Crystal	Case	Theory	Remark	Initial-state Ga 1s binding-energy shift (relative to its element's mean in the defect-free film) [eV]	Initial-state Ga 1s binding-energy shift (relative to the same atom without the defect) [eV]
amorphous InGaZnO4	Ga atom (with a share of the trapped electrons; neighbours O at 1.88, 1.91 and 1.93 Å; nearest metal Ga at 2.70 Å; 3.1 Å from the defect) at interstitial H (charge -1; as a hydroxyl; nearest metals Zn at 2.6 Å, Zn at 2.7 Å, In at 2.7 Å, Ga at 3.1 Å and Ga at 3.3 Å)	r2SCAN meta-GGA	not checked against measurements; a learned potential made the glass; metals trap two of the electrons, and in HSE06 such forms are almost never as stable as charge +1; includes a lasting rearrangement of the glass; without the cell's charged background, about 0.2 eV higher per unit of positive charge; with the core hole its sign may differ	-0.14	-0.15